We ran r2SCAN meta-GGA on BaCuSi₂O₆ in I4₁/acd (T = 600 K) and found that its frequency at which the normalised accumulated lattice thermal conductivity for 100 nm crystallites reaches 50% is 155 1/cm and its frequency at which the normalised accumulated lattice thermal conductivity for 100 nm crystallites reaches 90% is 452 1/cm.
We ran r2SCAN+rVV10 on Ba₂SiS₄ in P2₁/m (T = 600 K) and found that its frequency at which the normalised accumulated lattice thermal conductivity for 100 nm crystallites reaches 50% is 37 1/cm and its frequency at which the normalised accumulated lattice thermal conductivity for 100 nm crystallites reaches 90% is 159 1/cm.
We ran HSE06 + spin-orbit coupling on hole transport in BaZr(AsO₄)₂ in C2/m and found that its S (900 K, doping 1e+18 cm⁻³) is 836 μV/K, its S (900 K, doping 1e+19 cm⁻³) is 637 μV/K, its S (900 K, doping 1e+20 cm⁻³) is 439 μV/K and its S (900 K, doping 1e+21 cm⁻³) is 243 μV/K.
We ran r2SCAN+rVV10 on Tl₂Au₂P₂Se₆ in C2/m and found that its phonon free energy Fph(50 K) is 25 meV/atom, its phonon free energy Fph(100 K) is 16 meV/atom, its phonon free energy Fph(200 K) is -16 meV/atom, its phonon free energy Fph(298 K) is -57 meV/atom, its phonon free energy Fph(600 K) is -229 meV/atom and its phonon free energy Fph(1000 K) is -515 meV/atom.
When CB electrons in Ba₃YInS₆ in R3̄c is calculated with HSE06 + spin-orbit coupling, the S (600 K, doping 1e+18 cm⁻³) is -595 μV/K, the S (600 K, doping 1e+19 cm⁻³) is -400 μV/K, the S (600 K, doping 1e+20 cm⁻³) is -229 μV/K and the S (600 K, doping 1e+21 cm⁻³) is -108 μV/K.
We ran PBEsol + spin-orbit coupling on Y₄Sb₃Te in Pmmm and found that its phonon energy at 50% accumulation of the 77 K electrical resistivity is 15 meV.
We ran r2SCAN+U on BaSr₇MnTi₇O₂₄ in R3m (T = 300 K) and found that its median mean free path of heat-carrying phonons is 2.3 nm, its median group velocity vg of the heat carriers is 3.4 km s⁻¹ and its median relaxation time of heat-carrying phonons is 0.71 ps.
We ran HSE06 hybrid DFT on CuGaF5 in Immm and found that its high-frequency dielectric constant ε∞ is 2.22, its optical index n is 1.49, its refractive index anisotropy (Δn) is 0.038, its below-bandgap Fresnel reflectance is 0.039 and its electronic contribution to the polarizability is 5.92 Å³ per formula unit.
When Ca₂NI in P6₃/mmc is calculated with r2SCAN meta-GGA, the phonon free energy Fph(50 K) is 37 meV/atom, the phonon free energy Fph(100 K) is 34 meV/atom, the phonon free energy Fph(200 K) is 17 meV/atom, the phonon free energy Fph(298 K) is -10 meV/atom, the phonon free energy Fph(600 K) is -135 meV/atom and the phonon free energy Fph(1000 K) is -359 meV/atom.
When TlHg₅Cl₁₁ in C2/m is calculated with r2SCAN+rVV10, the mean vibrational wavenumber of the Tl sublattice is 30 1/cm, the mean vibrational wavenumber of the Hg sublattice is 68 1/cm and the mean vibrational wavenumber of the Cl sublattice is 161 1/cm.
When Cu₂HgSnSe₂S₂ in Fmm2 is calculated with r2SCAN + spin-orbit coupling (remark: The undoped crystal's own electrons and holes change the coefficient by 10 μV/K or more up to 10¹⁹ per cm³ at 300 K, up to 10²⁰ at 600 K and up to 10²⁰ at 900 K, and the second set's often at heavier doping and lower temperature too. Those values, of which some even have their sign reversed, hang on the gap, and on giving electrons and holes the same relaxation time. r2SCAN usually makes a gap too narrow. HSE06 gives these bands a gap of 0.54 eV), the a-axis electrical conductivity per relaxation time σ/τ of the undoped material at 300 K is 0.35 ×10¹⁸ per Ω m s, the a-axis electrical conductivity per relaxation time σ/τ of the undoped material at 600 K is 1.6 ×10¹⁸ per Ω m s, the a-axis electrical conductivity per relaxation time σ/τ of the undoped material at 900 K is 3.6 ×10¹⁸ per Ω m s, the intrinsic b-axis conductivity per unit relaxation time (σb/τ) at T = 300 K is 0.36 ×10¹⁸ per Ω m s, the intrinsic b-axis conductivity per unit relaxation time (σb/τ) at T = 600 K is 1.5 ×10¹⁸ per Ω m s and the intrinsic b-axis conductivity per unit relaxation time (σb/τ) at T = 900 K is 3.4 ×10¹⁸ per Ω m s.
We ran HSE06 hybrid DFT on NH4MnAs3S6 in R3 and found that its high-frequency dielectric constant ε∞ is 5.55, its optical index n is 2.36, its refractive index anisotropy (Δn) is 0.233, its below-bandgap Fresnel reflectance is 0.163 and its electronic contribution to the polarizability is 39.6 Å³ per formula unit.